TiZn<sub>5</sub>Sb (space group P4/mmm) | HSE06 (remark: without LO-TO splitting) | top optical phonon: 254 cm-1
HfPt (space group P4/nmm) | SOGGA (remark: without LO-TO splitting) | top optical phonon: 154 cm-1